Simulation summary

The recoil ejection of Cl from the surface of initially bare Pt(111), then modified (added Cl: 1.2 per nm²) (kick along the outward normal to the Cl atom, which has 3 Cl-Pt bonds to the surface and is outermost, 0.80 nm² cell at 0 K) was studied in DFT-r2SCAN, where its ⟨d(Cl-Pt)⟩ to the surface before the kick equals 2.47 Å, its q(Cl) of the kicked atom (Bader partitioning, before recoil) equals -0.30 e and its average Bader charge on the bonded Pt neighbours prior to recoil equals 0.05 e.